Crystal  Space group  Functional  Remark  Formation energy [eV per atom]
Ge$_3$S$_2$Se  Immm  PBEsol  -  -0.26
Al$_3$AuSr  I4mm  r2SCAN  -  -0.55
Al$_3$Mo$_8$B  P422  LDA  -  -0.01
NbScMg$_2$O$_6$  C2/m  MACE-MPA-0 (machine-learned potential)  -  -2.95
AuPtRhTi  Pmmm  r2SCAN+SOC  -  -0.67
W$_2$TaS$_2$Se$_4$  P3m1  rev-vdW-DF2  doubtful: it includes the strain energy of another functional's geometry  -0.59
TaMoS3Se  P3m1  revTPSS  doubtful: it includes the strain energy of another functional's geometry  -0.89
Li$_2$GeF$_6$ (lithium hexafluorogermanate)  P$\bar{3}$1m  PET-MAD-S 1.6 (machine-learned potential)  -  -2.97
Mo$_5$Nb$_2$Ta  I4/mmm  r2SCAN  -  -0.13
RhIr$_2$Mg$_6$  P$\bar{3}$m1  r2SCAN  -  -0.36
AlIn$_2$P$_2$As  P3m1  PBEsol  -  -0.29
cubic antiperovskite SnBa$_3$O  -  r2SCAN  -  -1.64